First-principles data

transition-state theory on HSE06-D3(BJ)//r²SCAN+rVV10 gives the reaction [C5H7O2]* + Mo(PhEt)2 → [C5H7O2]Mo(PhEt)* + PhEt (Mo(PhEt)2 = bis(ethylbenzene)molybdenum) at a full inhibitor layer of acetylacetone (enol) (bound by Hacac + OH* → C5H7O2* + H2O; 3.6 per nm²), less one molecule per cell, on amorphous Al₂O₃ surface with an OH density of 7.2 nm⁻² (1.11 nm² periodic slab, gas held at 10 Pa) (remark: not checked against measurements; a lower path may exist; crowded by its periodic images; from a constrained structure, not a true saddle; one patch of a glass that a learned potential made; the slab has a lower form; with estimated vibrations) a base-10 logarithm of the per-site net rate in s⁻¹ at 150 °C, assuming no competing reactions of -32.9, a base-10 logarithm of the per-site net rate in s⁻¹ at 250 °C, assuming no competing reactions of -27.1 and a base-10 logarithm of the per-site net rate in s⁻¹ at 350 °C, assuming no competing reactions of -23.1.
transition-state theory on HSE06-D3(BJ)//r²SCAN+rVV10 gives the reaction O-H* + SiMe3(NHSiMe3) → O-SiMe3* + SiMe3(NH2) (SiMe3(NHSiMe3) = hexamethyldisilazane) on amorphous SiO₂ surface with an OH density of 4.1 nm⁻² (1.45 nm² periodic slab, gas held at 10 Pa) (remark: r2SCAN+rVV10 missed its lab check on sticking probabilities; one patch of a glass that a learned potential made; the reference surface relaxed to a lower form; the slab has a lower form) a base-10 logarithm of the per-site net rate in s⁻¹ at 150 °C, assuming no competing reactions of 2.7, a base-10 logarithm of the per-site net rate in s⁻¹ at 250 °C, assuming no competing reactions of 1.7, a base-10 logarithm of the per-site net rate in s⁻¹ at 350 °C, assuming no competing reactions of 0.9 and a base-10 logarithm of the per-site net rate in s⁻¹ at 450 °C, assuming no competing reactions of 0.3.
transition-state theory on optB88-vdW//r²SCAN+rVV10 gives the reaction N-H* + SiMe3Cl → N-SiMe3* + HCl (SiMe3Cl = chlorotrimethylsilane) on non-crystalline Si₃N₄ with 4.3 surface NH₂ and 4.3 surface NH per square nanometer (1.16 nm² periodic slab, gas held at 10 Pa) (remark: r2SCAN+rVV10 missed its lab check on sticking probabilities; its edge-sharing tetrahedra may be unusually reactive; one patch of a glass that a learned potential made; the adsorbed by-product has given its proton to another atom; the slab has a lower form) a base-10 logarithm of the per-site net rate in s⁻¹ at 150 °C, assuming no competing reactions of -5.7, a base-10 logarithm of the per-site net rate in s⁻¹ at 250 °C, assuming no competing reactions of -4.9, a base-10 logarithm of the per-site net rate in s⁻¹ at 350 °C, assuming no competing reactions of -4.4 and a base-10 logarithm of the per-site net rate in s⁻¹ at 450 °C, assuming no competing reactions of -4.0.
transition-state theory on rev-vdW-DF2//r²SCAN+rVV10 gives the reaction Hf(NMe2)4 → C8H23HfN4* + H* (by C-H scission, on the surface's metal atoms; Hf(NMe2)4 = tetrakis(dimethylamido)hafnium) at a full inhibitor layer of butylphosphonic acid (bound by BuPO3H2 → PC4H10O3* + ½ H2; 5.6 per nm²), less one molecule per cell, on clean TiN (100) facet (1.78 nm² periodic slab, gas held at 10 Pa) (remark: not checked against measurements; from a constrained structure, not a true saddle; the final products' energy is unknown; with estimated vibrations) a base-10 logarithm of the per-site net rate in s⁻¹ at 150 °C, assuming no competing reactions of -48.5, a base-10 logarithm of the per-site net rate in s⁻¹ at 250 °C, assuming no competing reactions of -40.7 and a base-10 logarithm of the per-site net rate in s⁻¹ at 350 °C, assuming no competing reactions of -35.3.